compound, space group, system, theory, remark, result
tetragonal PtIr3, "I4/mmm, #139", "neutral Ir vacancy (V_Ir) (site 2 of 2), Pt-rich case, periodic cell with 32 atoms", r²SCAN+SOC, -, formation energy 1.10 eV
Ti5Al11, P4mm, "neutral Al vacancy (site 5 of 7), 32-atom cell, Ti-rich", MACE-MPA-0 (machine-learned potential), -, formation energy 1.62 eV
tetragonal Pt10AlTiP2, "I4/mmm, #139", -, DFT (PBEsol), -, density of states within about 0.4 eV of the Fermi level 0.435 states/eV per atom; energy of mixing from TiPt5P and AlPt5P in the P4/mmm structure 0.392 meV/atom
Y2NBi, P4/nmm, -, MACE-MPA-0 (machine-learned potential), -, shear modulus (Hill average) 32.51 GPa; Young's modulus (Hill average) 85.59 GPa; elastic constant C11 126.0 GPa; elastic constant C12 103.6 GPa; elastic constant C13 27.03 GPa; elastic constant C33 140.9 GPa
rhombohedral TcCsCl6, "R-3m, #166", "neutral Tc vacancy (V_Tc), supercell size: 32 atoms", hybrid DFT (HSE06), "doubtful: the run may have ended in a false, metastable or unconverged electronic or spin state", density of states within about 0.4 eV of the Fermi level 0.606 states/eV per atom
(11-20)-oriented rhombohedral Ga3InAsSb3 surface, "R3m, #160", d_slab = 8.6 Å, DFT (LDA), doubtful: it includes the strain energy of another functional's geometry, surface energy 0.57 J/m2
monoclinic GaIn4PSb4, "Cm, #8", -, DFT (PBEsol), -, formation energy -0.09 eV/atom
α-VLi7N4, -, "neutral vanadium antisite on the Li site (next to 4 Li, 4 N and 2 V), 48 atoms per supercell, pure elements as reference", PET-OMat-S (machine-learned potential), -, formation energy 1.70 eV
rhombohedral ZrIn2I6, "R-3, #148", -, mBEEF, doubtful: it includes the strain energy of another functional's geometry, formation energy -0.89 eV/atom
(110)-oriented tetragonal AlRu3Ta2 surface, "P4/mmm, #123", d_slab = 8.8 Å, r²SCAN+rVV10, doubtful, density of states within about 0.2 eV of the Fermi level 0.449 states/eV per atom
trigonal Sn8Cu7Au, "P-3m1, #164", "neutral Cu vacancy (V_Cu) (site 2 of 4), supercell size: 48 atoms", optPBE-vdW, -, density of states within about 0.4 eV of the Fermi level 0.354 states/eV per atom
tetragonal GaInLiNaS4, "I-4, #82", -, hybrid DFT (HSE06), doubtful: the cell and its end members may not have kept one structure, energy of mixing from Li2InGaS4 and Na2InGaS4 in the I-4 structure 24.69 meV/atom